DFT results

Q: What does r²SCAN give for PtGe3Ni2Si3 [Amm2, no. 38] (12 GPa)?
A: The unit-cell parameter a is 3.657 Å, the lattice parameter b is 10.32 Å, the c lattice constant is 6.488 Å, the ρ_calc is 8.336 g/cm3, the mean nearest-neighbour (NN) spacing is 2.400 Å and the minimum first-shell coordination distance d_min of Ni is 2.349 Å.

Q: What does vdW-DF2 give for C20H16Br2 [P-1] (at 6 GPa)?
A: The directionally averaged hole effective mass (harmonic mean) is 1.840 m_0.